Crystal  Symmetry  System  Theory  Remark  Result
beta-gallia  -  Cᵢ defect, M_tot = 0 μ_B at q = 0, M_tot = 1 μ_B at q = -1, metastable state at q = 0  r²SCAN  a lower electronic state was found; from an extrapolated curve; such values missed their lab check  E(q = -1, Req of q = 0) − E(q = -1, Req of q = -1) 4.71 eV
β-trisilicon tetranitride  P6₃/m, #176  Oᵢ defect, M_tot = 1 μ_B at q = +1, M_tot = 0 μ_B at q = 0, metastable state at q = 0  DD-r2SCAN  such values missed their lab check  E(q = +1, Req of q = 0) − E(q = +1, Req of q = +1) 1.03 eV; Huang–Rhys factor for lattice relaxation after the charge-state change 0 → +1, evaluated in charge state +1 14; effective vibrational quantum ħΩ at charge +1 along the generalized coordinate Q between charge states +1 and 0 64 meV; E(q = 0, Req of q = +1) − E(q = 0, Req of q = 0) 1.19 eV; Huang–Rhys factor for lattice relaxation after the charge-state change +1 → 0, evaluated in charge state 0 16; effective vibrational quantum ħΩ at charge 0 along the generalized coordinate Q between charge states +1 and 0 70 meV
quartz (silicon(IV) oxide)  P3₂21, #154  (Ga_Si–Hᵢ) defect complex, spin magnetic moments of 0 and 1 μB in charge states 0 and -1, respectively  DD-r2SCAN  it has rearranged away from the named sites; one charge is never the lowest (negative U); such values missed their lab check  E(q = 0, Req of q = -1) − E(q = 0, Req of q = 0) 3.03 eV
elemental silicon (Si)  -  (C_Si–Zn_Si) defect complex, spin magnetic moments of 2 and 1 μB in charge states 0 and -1, respectively  r²SCAN  the spin is unsure; depends on the cell's size; from an extrapolated curve; such values missed their lab check  E(q = -1, Req of q = 0) − E(q = -1, Req of q = -1) 0.08 eV; Huang–Rhys factor for lattice relaxation after the charge-state change 0 → -1, evaluated in charge state -1 3.2
4H-carborundum  -  (N_C–Hᵢ) defect complex, at the k site of C, total magnetic moment 1 μ_B for q = +1 and 0 μ_B for q = 0  r²SCAN  one charge is never the lowest (negative U); such values missed their lab check  E(q = +1, Req of q = 0) − E(q = +1, Req of q = +1) 0.42 eV; Huang–Rhys factor for lattice relaxation after the charge-state change 0 → +1, evaluated in charge state +1 6.5; effective vibrational quantum ħΩ at charge +1 along the generalized coordinate Q between charge states +1 and 0 57 meV; E(q = 0, Req of q = +1) − E(q = 0, Req of q = 0) 0.74 eV; Huang–Rhys factor for lattice relaxation after the charge-state change +1 → 0, evaluated in charge state 0 9.8; effective vibrational quantum ħΩ at charge 0 along the generalized coordinate Q between charge states +1 and 0 72 meV
m-hafnium dioxide  -  Va_O defect, 4-coordinate O site, mean O–Hf bond length 2.20 Å, spin-only moments 1 μB (charge -1) and 2 μB (charge -2)  HISS  the spin is unsure; from an extrapolated curve; such values missed their lab check  E(q = -2, Req of q = -1) − E(q = -2, Req of q = -2) 0.69 eV; Huang–Rhys factor for lattice relaxation after the charge-state change -1 → -2, evaluated in charge state -2 18
zinc monoxide (ZnO)  -  N_O defect, spin magnetic moments of 2 and 1 μB in charge states +3 and +2, respectively  DD-r2SCAN  one charge is never the lowest (negative U); such values missed their lab check  E(q = +3, Req of q = +2) − E(q = +3, Req of q = +3) 1.27 eV; Huang–Rhys factor for lattice relaxation after the charge-state change +2 → +3, evaluated in charge state +3 43; effective vibrational quantum ħΩ at charge +3 along the generalized coordinate Q between charge states +3 and +2 27 meV; E(q = +2, Req of q = +3) − E(q = +2, Req of q = +2) 1.43 eV; Huang–Rhys factor for lattice relaxation after the charge-state change +3 → +2, evaluated in charge state +2 45; effective vibrational quantum ħΩ at charge +2 along the generalized coordinate Q between charge states +3 and +2 29 meV
zinc-blende Si₀.₅Ge₀.₅  -  Mn_Si defect, ordered alloy, total magnetic moment 3 μB for q = 0 and 4 μB for q = -1  HISS  may be a broken-symmetry spin state; such values missed their lab check  E(q = 0, Req of q = -1) − E(q = 0, Req of q = 0) 0.11 eV; Huang–Rhys factor for lattice relaxation after the charge-state change -1 → 0, evaluated in charge state 0 6.8; effective vibrational quantum ħΩ at charge 0 along the generalized coordinate Q between charge states 0 and -1 16 meV; E(q = -1, Req of q = 0) − E(q = -1, Req of q = -1) 0.11 eV; Huang–Rhys factor for lattice relaxation after the charge-state change 0 → -1, evaluated in charge state -1 6.7; effective vibrational quantum ħΩ at charge -1 along the generalized coordinate Q between charge states 0 and -1 17 meV